First-principles data

Compound & System & Method & Remark & Result \\
\hline
dissociative attachment process e + C$_{2}$F$_{5}$CH$_{2}$OH → H + CF$_{3}$CF$_{2}$CH$_{2}$O⁻ in the gas phase & parent molecule: 2,2,3,3,3-pentafluoro-1-propanol & PBE0-D3(BJ)//ωB97X-D3(BJ) & not checked against measurements & thermochemical threshold at 0 K 1.83 eV \\
reaction Ru(cymene)(tmm)* → Ru(cyclo[C(C(CH3)2)CHCHC(CH3)CHCH])(tmm)* + H* on Ru(0001) & cymene: p-cymene, tmm: trimethylenemethane & harmonic transition-state theory on RPBE//rev-vdW-DF2 & - & log₁₀(k_−1/s⁻¹), reverse step, per site with θ = 1 for each reacting adsorbate, T = 300 °C -10.1; log10 of the reactive sticking coefficient at 300 °C -16.9 \\
bare monoclinic HfO2(-111) & surface O atom (bonded to 2 Hf, and to Hf of the adsorbate; level with the adsorbate-free surface's top heavy atom) beside the adsorbed product of the step Hf(NMe2)4 → Hf(NMe2)3* + NMe2*, coverage 0.76 per nm² & r²SCAN ΔSCF on r²SCAN+rVV10 geometries & its lab check passed, but had no case like this; the product may have lower forms & O 1s XPS binding energy referred to the vacuum level of the surface before adsorption and calibrated to a single measured peak 535.32 eV; O 1s CLS relative to the substrate component -0.17 eV; ΔBE_initial(O 1s) vs. substrate peak -0.29 eV; final-state relaxation term in BE(O 1s) − BE(substrate O 1s) 0.12 eV \\
the first transition state in the aqueous cleavage of the Si-Si bond of Si(OH)3-SiH3 (a cluster model of silicon) by OH⁻ & 3 further explicit waters, etchant at 1 mol/L, associative path; at this point: Si-O forms and H transfer & ωB97M-V/SMD//B3LYP-D4 & - & Wiberg bond index of the Si–Si bond to the leaving group 0.89; IAO partial charge of the central Si 1.52 e; IAO charge q(Si) of the leaving atom 0.29 e; Si-O Wiberg bond order (forming bond) 0.18 \\